Calculated properties

Within MACE-MPA-0 (machine-learned potential), Pd6InSn (space group P-6m2, no. 187) is found to have an elastic constant C44 of 33.36 GPa, a highest zone-centre vibration of the computed cell of 185.7 cm⁻¹, a Poisson's ratio (Hill average) of 0.359, a longitudinal speed of sound in a polycrystal of 4.203 km/s, a transverse speed of sound in a polycrystal of 1.972 km/s and an elastic Debye temperature of 259.3 K.
Within r²SCAN, a neutral La vacancy (next to 1 At and 8 Cl) in La2Cl5At (space group Pm, no. 6) (32-atom cell) is found to have a calculated widest gap near the Fermi level of 2.391 eV and a calculated gap between filled and empty levels of 0.000 eV.
Sr2RuCuZn6 (space group C2/m, no. 12) was studied in r²SCAN, where its lattice constant a equals 11.12 Å, its lattice constant b equals 6.443 Å, its lattice constant c equals 6.817 Å, its density equals 5.922 g/cm³, its mean distance to the nearest neighbour equals 2.558 Å and its β of the conventional cell equals 122.8 °.
Within HSE, Cs3CrF6 (space group Fm-3m, no. 225) is found to have a volume of 21.3 Å³ per atom.
Within HSE, neutral Lu on the La site in LaLuAl2O6 (space group Imm2, no. 44) (40-atom cell) is found to have a calculated widest gap near the Fermi level of 6.042 eV and a calculated gap between filled and empty levels of 6.042 eV.
Se-site In (site 2 of 3) in HfSe3 (hafnium triselenide) (space group P21/m, no. 11) (1 in 24) was studied in r2SCAN+D3(BJ) (remark: doubtful), where its substitution energy equals 0.36 eV.
Within HSE, a neutral Hg vacancy (next to 4 Se) in CdHg3Se2Te2 (space group R3m, no. 160) (32-atom cell) is found to have a calculated widest gap near the Fermi level of 0.423 eV and a calculated gap between filled and empty levels of 0.000 eV.
Within TM, In-site Hg in MgIn2Ga2 (space group P4/mbm, no. 127) (1 in 12) is found to have a density of states within about 0.4 eV of the Fermi level of 0.447 states/eV per atom.
Cu2InAlSe4 (space group I-42m, no. 121) was studied in GGA-PBEsol, where its shear modulus (Hill average) equals 25.13 GPa, its Young's modulus (Hill average) equals 67.16 GPa, its elastic constant C11 equals 88.86 GPa, its elastic constant C12 equals 59.55 GPa, its elastic constant C13 equals 57.43 GPa and its elastic constant C33 equals 88.73 GPa.
B substituting for C (site 3 of 3) in Ta3Mo5C4N4 (space group Cm) (1 in 8) was studied in HSE, where its density of states within about 0.4 eV of the Fermi level equals 0.239 states/eV per atom.
The (110) surface of B2 RhGa (space group Pm-3m) (6.4 Å film) was studied in GGA-PBEsol, where its work function equals 4.88 eV.
Within r²SCAN, Ru2PtGa3 (space group P4/mmm) is found to have a density of states within about 0.2 eV of the Fermi level of 0.377 states/eV per atom.